Simulation summary

Calculations on tetragonal Mg2Sc2Ir4B(101) surface [I4/mmm, tetragonal] (18.7 Å film) with optB88-vdW yield an E_vac − E_F of 4.31 eV.
Calculations on tetragonal FeNi2(110) surface [I4/mmm, tetragonal] (3.5 Å film) with r2SCAN+rVV10 yield an E_vac − E_F of 4.78 eV.
Calculations on monoclinic ordered Rb0.5K0.5N2(010) surface [C2/m, monoclinic] (4.4 Å film) with r2SCAN+SOC yield an E_vac − E_F of 1.29 eV.
With r2SCAN-L, we obtain for fluorite-type PtSn2(311) surface [Fm-3m, cubic] (3.9 Å film) an E_vac − E_F of 4.19 eV.
Calculations on monoclinic AgMnO2(100) surface [C2/m, monoclinic] (10.7 Å film) with DFT-LDA (remark: not the ground state) yield an E_vac − E_F of 4.89 eV.
Calculations on tetragonal Sc4Pd5Ag(110) surface [P4/mmm, tetragonal] (4.7 Å film) with r²SCAN yield an E_vac − E_F of 3.68 eV.
With r²SCAN, we obtain for the (11-20) surface plane of hexagonal scandium monoselenide (ScSe) [P-6m2, hexagonal] (5.4 Å film) an E_vac − E_F of 3.18 eV.
With GGA-PBEsol, we obtain for tetragonal Nb3W4Mo(110) surface [P4mm, tetragonal] (9.0 Å film) an E_vac − E_F of 4.68 eV.
With r2SCAN+SOC, we obtain for monoclinic CaAu3Sn3(010) surface [P2_1/m, monoclinic] (7.0 Å film) an E_vac − E_F of 4.17 eV.
Calculations on tetragonal Ba2ScO4(100) surface [I4/mmm, tetragonal] (6.2 Å film) with r²SCAN yield an E_vac − E_F of 4.46 eV.
With rev-vdW-DF2, we obtain for the (10-10) surface of La3BiSe2 [P-3m1] (15.2 Å film) an E_vac − E_F of 3.27 eV.
Calculations on zeta-V4C3(10-11) surface (10.0 Å film) with r²SCAN yield an E_vac − E_F of 4.77 eV.